## half-Heusler ScNiBi
r²SCAN+rVV10 results
B_0: 103 GPa